transition-state theory on optB88-vdW//r²SCAN+rVV10 (no better than guessing on published processes) gives the initial uptake of Mo(CO)6 after the inhibitor CF3COOH (100 Pa; a layer with a one-molecule gap in each cell wherever it stays) on bare Mo(110) versus amorphous Si3N4 with 4.3 NH2 and 4.3 NH per nm² (precursor pressure of 10 Pa) (remark: r2SCAN+rVV10 missed its lab check on sticking probabilities; first steps on ideal surfaces, not a film's selectivity; one patch of a glass that a learned potential made; the slab has a lower form; this approach missed its lab check on selectivity; uptake on Mo(110) is rough; uptake on Si3N4 may be too high) a log10 of the Mo(110)/Si3N4 uptake rate ratio at 150 °C of 2.6, a log10 of the Mo(110)/Si3N4 uptake rate ratio at 250 °C of 2.4 and a log10 of the Mo(110)/Si3N4 uptake rate ratio at 350 °C of 2.0.